Crystal, Space group, Case, Method, Remark, Result
bulk PbF2 crystal, Fm-3m, etch reaction PbF2(s) + HI(g) → PbFI(g) + HF(g), HSE06-D3(BJ)//r²SCAN+rVV10, only r2SCAN+rVV10 has a lab check's verdict, ΔE_rxn per atom removed (overall reaction) 1.68 eV
Mo3Al, #223, "dissolved Ag, rich limits set by the pure elements or spontaneous vacancies, ignoring other compounds", RPBE on r²SCAN geometries, the same calculation in r2SCAN missed its lab check; this route is in doubt, "activation energy for Mo-vacancy-mediated diffusion at equilibrium under Mo-rich conditions, referenced to the most stable site 6.05 eV; activation energy for Mo-vacancy-mediated diffusion at equilibrium under Al-rich conditions, referenced to the most stable site 4.91 eV"
a-In–Ga–Zn–O with cation ratio In:Ga:Zn = 1:1:2, -, "O atom (bonded to 1 In, 1 Ga and 1 Zn at 1.81 to 2.02 Å), defect-free, quenched sample 8", r²SCAN with semicore states, such values missed their lab check; a learned potential made the glass, nuclear quadrupole coupling constant C_Q of ¹⁷O 5.34 MHz
"HO2⁻-mediated cleavage of the Si-N bond of the silicon nitride cluster model Si(OH)F2-NHSiH3 in water, the O-O bond of HO2⁻ staying intact", -, "3 further explicit waters, etchant at 1 mol/L, associative path", ωB97M-V/SMD//B3LYP-D4, "this method missed its lab check; in ωB97M-V/SMD it lies below a neighboring minimum, so is no barrier from that side", Gibbs free energy of the second transition state (H transfer) relative to the separated reactants at 25 °C -1.3 kJ/mol; G(TS4) − G(separated reactants) for Si-N cleavage at 25 °C 0.9 kJ/mol
amorphous indium-gallium oxide (2:1 In:Ga), -, "O atom (bonded to 4 In; 3.99 Å from the defect) at interstitial H (charge -1; as H on metal; nearest metals In at 2.0 Å, In at 2.0 Å, Ga at 3.0 Å, Ga at 3.2 Å and In at 3.5 Å)", DFT (r2SCAN), such values missed their lab check; a learned potential made the glass; usually not the lowest form at this charge; includes a lasting rearrangement of the glass, nuclear quadrupole coupling constant C_Q of ¹⁷O 2.54 MHz; quadrupolar asymmetry 0.21
MgZn7Se8, F-43m, "P on Zn's site, an ordered alloy, on the 24g site with 4 Se neighbours at a mean 2.46 Å", DD-RSH-CAM, -, FWHM at 300 K of the luminescence from hole capture by a centre of charge 0 0.54 eV
wurtzite Al0.75Sc0.25N with Si on 6.25% of the cation sites and compensating vacancies on 2.08% of the cation sites, -, "(0001) film at +3% biaxial strain, one quasi-random Al32Sc12Si3N48 cell, uniform polarization reversal through the layered hexagonal structure", r²SCAN+rVV10, -, volume per cation site at the transition state 20.59 Å³; lattice parameter ratio c/a of the transition-state structure 1.313; calculated band gap (at the transition state) 2.2 eV
polar orthorhombic (Pca21) ZrO2 with Ge on 6.25% of the cation sites and Sn on 6.25% of the cation sites, -, "stress-free, one quasi-random Zr28Ge2Sn2O64 cell, uniform polarization reversal with the polar and spacer layers swapping roles", r²SCAN+rVV10, not checked against measurements, switching barrier E_b 8.1 meV per formula unit; energy difference between the reversed and initial states at fixed dopant positions -5.6 meV per formula unit; P_s along c (ΔP/2) 37.1 μC/cm2
monoclinic HfO2, #14, "W–La defect pair (W_Hf–La_Hf), charge -1, spin 1, about C1 symmetry, nucleus: Hf with 7 O at 2.05 to 2.26 Å, 3.4 Å from the atom with the most spin", DD-PBE0 on HSE06 geometries, -, site spin magnetisation (Voronoi-cell integration) 0.004 electrons
Zr(CH3NCH2) on Al-terminated ZrAl3(110) with the ZrAl₃-type (D0₂₃) structure, -, -, rev-vdW-DF2, this method missed its lab check, "reaction energy to form it from solid zirconium and gaseous CH4, NH3 and H2 1.35 eV"
2L GaSe in the parallel AbbA BccB structure, -, "at +4% biaxial strain, sites lettered from the bottom, anions in capitals", rev-vdW-DF2, not checked against measurements; sensitive to the choice of valence shells, van der Waals gap (distance between facing atomic planes) 3.123 Å
"GaN(0001), with three F for every four top Ga atoms", -, "ligand transfer F* + AlCl(CH3)2 → CH3* + AlFCl(CH3), which hands CH3 to a top Ga atom (originally bonded to 3 N and 3 F), 1.40 nm² cell", ωB97M-V//r²SCAN+rVV10, not checked against measurements; the polar slab has an unscreened field, "E(adsorbed products) − E(separated reactants) -4.44 eV; reaction energy ΔE = E(separated products) − E(separated reactants), lowest-energy surface structure found -1.01 eV"
CuAu-type In0.5Ga0.5As, -, "Te–Be defect pair (Te_As–Be_Ga), In and Ga in alternate (001) planes (the real alloy is mostly random), charge 0, Cs symmetry, local vibrational mode: the 2nd highest of 3", DFT (r2SCAN), -, fraction of the mode's kinetic energy localized on the defect's Be atom 0.93; fractional contribution to the mode's kinetic energy from the larger contributor of 2 arsenic atoms 2.30 Å from the defect's beryllium 0.03; mode kinetic energy fraction on As at 2.30 Å from the defect Be atom (lower value of 2 such neighbors) 0.03; tilt of the defect Be atom's oscillation direction away from the c-axis 89 degrees
the gas-phase oxidative addition CuCp + H2O → CuHCp(OH), -, -, CCSD(T)//ωB97X-D3(BJ), "the same calculation in ωB97M-V missed its lab check on activation energies; its basis overbinds saddles with such heavy atoms, so the barrier is probably too low", singlet TS enthalpy relative to isolated reactants (T = 298 K) 55.3 kJ/mol
S diffusion along the Σ7 (21-30)[0001] symmetric tilt grain boundary in hcp Ru, -, -, DFT (r2SCAN), this method missed its lab check, "E_m of the S–vacancy complex on Ru sites, ∥ [0001] 1.85 eV; E_m of the S–vacancy complex on Ru sites, ∥ [4-510] 2.88 eV; E_m of the S interstitial/interstitialcy along [0001] 1.08 eV"
additional N atom in a-Al60Ti40, -, "mean over cells, without zero-point energy", RPBE on rescaled r²SCAN geometries, not checked against measurements; for H in metallic glasses such barriers are mostly above the measured ones; a learned potential made the glass, activation energy for permeation per atom relative to N2 gas -0.50 eV; energy barrier to diffusion E_diff 1.81 eV
SnS-type PbSnSSe monolayer with Sn and Se on top and Pb and S on the bottom, -, relaxed from a polar start, DFT-LDA, not checked against measurements; it has no polar well, valence band edge referenced to the upper vacuum level -4.511 eV; conduction band edge with respect to the vacuum level above the slab -3.708 eV
α-cristobalite SiO2(101) surface with 4.9 single silanol groups per nm², -, "band of the torsion of OH bonded to Si (mixed with the skeletal bend at C bonded to three C and Ru; one mode per cell) at the reacting site after the step O-H* + Ru(EtCp)(dmpd) → O-Ru(dmpd)* + EtCpH (dmpd = 2,4-dimethylpentadienyl), 1.6 nm² cell", DFT (PBEsol), "such values missed their lab check in r2SCAN+rVV10; the product may have lower forms; less sure, as it couples to atoms that were held", harmonic vibrational wavenumber ν̃ 588 1/cm
zircon-type ZrSiO4, -, "oxygen divacancy (V_O–V_O), charge -1, spin 1/2, about C2 symmetry, nucleus: O with 1 Si at 1.64 Å and 2 Zr at 2.12 to 2.23 Å, 2.23 Å from the atom with the most spin, mean of 2 alike", r²SCAN on HSE06 geometries, this charge is never the stable one; in a test radical the isotropic part was over 25% off the all-electron value, isotropic ¹⁷O hyperfine constant A_iso -1.64 MHz; A_dip(¹⁷O) (A∥ = A_iso + 2A_dip) -1.72 MHz
the reaction Si3H8* → SiH3SiH2* + SiH3* on Si-terminated PtSi(011) (axes b < a < c) precovered with 6.3 Cl per nm², -, 1.58 nm² cell, harmonic transition-state theory on rev-vdW-DF2, this method missed its lab check on clean surfaces' barriers; the surface itself rearranges, base-10 logarithm of the per-site reverse rate constant in s⁻¹ at 300 °C and unit coverages -2.2
polar orthorhombic (Pca21) ZrO2 with Ga on 3.12% of the cation sites and V on 3.12% of the cation sites, -, "stress-free, one quasi-random Zr30GaVO64 cell, single domain, axis 1 the long one and 3 along the polarization as counted from fluorite", DFT (PBEsol), not checked against measurements, stiffness matrix element C11 304 GPa; stiffness matrix element C22 357 GPa; stiffness matrix element C33 359 GPa; stiffness matrix element C23 122 GPa; stiffness matrix element C13 98 GPa; stiffness matrix element C12 120 GPa
the reaction CH3OH* → CH3* + OH* on Ir(211) precovered with 1.6 (EtCp) per nm², -, 1.82 nm² cell, optB88-vdW//rev-vdW-DF2, not checked against measurements, "reaction energy E_rxn, non-interacting separate adsorbates -1.07 eV"
sublimation Sn3(Me)6S3(s) → Sn3(Me)6S3(g), -, "molecular crystal, space group P21/c, 8 formula units per primitive cell", rev-vdW-DF2, this method missed its lab check on differences between like compounds; this functional's sublimation energies depend on the pseudopotentials, sublimation enthalpy ΔH_sub at 298 K 112.5 kJ/mol
PdSi, #62, "free-standing 0.84 nm thick (100) film, 12 atomic layers, both faces Si-terminated and cut 0.97 Å above the next Pd layer, 300 K, current along [010], by projection on atomic spheres", DFT (r2SCAN), -, fraction of the ballistic conductance carried by layer 1 from the top (Si) 6.6 %; fraction of the ballistic conductance carried by layer 2 from the top (Pd) 12.8 %; fraction of the ballistic conductance carried by layer 3 from the top (Pd) 11.8 %; fraction of the ballistic conductance carried by layer 4 from the top (Si) 4.5 %; fraction of the ballistic conductance carried by layer 5 from the top (Si) 4.0 %; fraction of the ballistic conductance carried by layer 6 from the top (Pd) 10.4 %